Simulation summary

freestanding ZrO2 membrane with (100) faces and 6 cation layers, derived from the polar oIII polymorph (Pca2_1), top and bottom surfaces each losing 1 O per 26 Å² cell and gaining 2 Cl per O lost, polar direction c
functional: r2SCAN on r2SCAN+rVV10 geometries
remark: not checked against measurements
surface energy γ (mean of both faces, relative to the crystal and free HCl and H2O at 0 K): 1.0 J/m^2
total energy referenced to the monoclinic (P21/c) bulk crystal and isolated HCl and H2O at T = 0 K: 309.9 meV per cation
parent-crystal ΔE vs. bulk monoclinic (P21/c): 50.0 meV per cation
total-energy change per oxygen atom of the bare film replaced by 2 Cl, with uptake of HCl and release of H2O (exothermic if negative): -0.858 eV
size of the vacuum-level shift from one face to the other: 0.00 eV